Compound & Symmetry & Case & Functional & Remark & Result \\
\hline
PbHgSSe & P3m1 & - & MS-B86bl & - & reciprocal of the direction-averaged inverse hole effective mass 0.656 m₀ \\
BaAgAlGa$_2$ & Imm2, orthorhombic & - & rMS-RPBEl & doubtful: it includes the strain energy of another functional's geometry & heat of formation -0.37 eV atom⁻¹ \\
Nb$_3$W$_3$Mo$_2$ & Cmm2, orthorhombic & - & MACE-MPA-0 (machine-learned potential) & - & volume 16.7 A^3/atom \\
Ge$_2$PbC$_2$ & C2/m, monoclinic & - & r²SCAN & - & computed band gap E$_g$ 0.00 eV \\
KBe$_4$As$_3$ & P4/mmm, tetragonal & - & GGA-PBEsol & - & heat of formation -0.25 eV atom⁻¹ \\
Ca2Ta2O7 & Fd-3m & - & r²SCAN & - & Hill-averaged shear modulus G$_H$ 107.6 GPa; Hill Young's modulus E$_H$ 265.0 GPa; C$_{11}$ 289.7 GPa; C$_{12}$ 102.0 GPa; C$_{44}$ 117.9 GPa \\
ordered Na$_{0.5}$Li$_{0.5}$VS$_2$ & P$\bar{3}$m1, trigonal & - & TM & - & volume 15.1 A^3/atom \\
TiSi$_2$O$_6$ & C2, monoclinic & - & GGA-PBEsol & - & volume 14.8 A^3/atom \\
ordered Si$_{0.2}$Ge$_{0.8}$ & R$\bar{3}$m, rhombohedral & ε$_{biax}$ = -1% in the (11$\bar{2}$0) plane & Tersoff (force field) & - & strain energy 2.564 meV/atom; average in-plane stress (σ$_{xx}$ + σ$_{yy}$)/2 (tensile > 0) -1.914 GPa \\
ordered Ba$_{0.5}$Ca$_{0.5}$O & P4/mmm, tetragonal & - & MACE-MPA-0 (machine-learned potential) & - & volume 18.4 A^3/atom \\
Lu$_4$AlSiNO$_8$ & P2$_1$/c, monoclinic & - & MACE-MPA-0 (machine-learned potential) & - & volume 12.9 A^3/atom \\
NbAg2 & P6/mmm & - & LDA & - & DOS within ~0.2 eV of E$_F$ 0.307 states/eV per atom; Fermi-surface average of v$_F$ 5.162 10⁵ m/s \\
TiScBr$_6$ & R$\bar{3}$, rhombohedral & - & SevenNet-l3i5 (machine-learned potential) & - & Hill-averaged shear modulus G$_H$ 16.60 GPa; Hill Young's modulus E$_H$ 38.68 GPa; C$_{11}$ 36.63 GPa; C$_{12}$ 1.83 GPa; C$_{13}$ 14.08 GPa; C$_{33}$ 46.54 GPa \\
InSeI & P3m1, trigonal & - & HSEsol & - & computed minimum vertical band gap 2.429 eV \\
AgLi$_2$IrH$_6$ & P$\bar{3}$m1, trigonal & - & SevenNet-0 (machine-learned potential) & - & bulk modulus B 30 GPa \\
LaYCu$_2$O$_4$ & P$\bar{3}$m1, trigonal & - & DSH & - & computed band gap E$_g$ 4.84 eV \\